DFT results

At the r2SCAN level, Ga2InB2N5 in R3m, #160 (at 1.5 GPa) shows a V/N of 9.9 Å³ per atom.

According to PBEsol, Ga6InAs5Sb2 in Imm2, #44 ((001) in-plane biaxial strain of -2%) (remark: without LO-TO splitting) has a highest-frequency Γ mode without LO–TO splitting of 267 1/cm.

According to LDA, PbHg3S3Te in Pmn21, #31 has an electron effective mass m* of 0.32 m₀.

According to PBEsol, Ag3H2F in Immm, #71 (at 1.5 GPa) has an electronic density of states near the Fermi level (within about 0.2 eV) of 0.092 states/eV per atom.

At the r2SCAN level, InNa2SbIBr5 in P1, #1 shows an average electronic part of the relative permittivity of 4.536 and a mean long-wavelength refractive index of 2.130.

According to PET-OMat-S (machine-learned potential), AuIrWV in Pmmm, #47 (remark: without LO-TO splitting) has a highest-frequency Γ mode without LO–TO splitting of 222 1/cm.

According to r2SCAN, Mn2ZnGaGe2 in Cmcm has a net magnetic moment μ of 0.81 μB/atom.

At the PET-OMat-S (machine-learned potential) level, AlGaScN3 in P3m1, #156 (uniaxially strained by -0.5% along [1-100]) shows a strain energy of 0.233 meV atom⁻¹ and an axial stress under uniaxial loading (tensile positive) of -1.626 GPa.

According to PBEsol+SOC, MoNi3 in I4/mmm (on the lattice of MoPt3) has a computed band gap Eg of 0.00 eV.

When LuH2 (Fm-3m) is measured, the formation enthalpy is -208 kJ/mol. At the PBEsol+SOC level, fluorite-type LuH2 in Fm-3m (remark: doubtful: it includes the strain energy of another functional's geometry) shows a formation energy per atom of -0.74 eV atom⁻¹.

According to HSE06, Al3Ti2 in C2/m, #12 has a bulk modulus B0 of 116 GPa.

According to r2SCAN, NbTlNa2O4 in I-42m, #121 has a V/N of 16.5 Å³ per atom.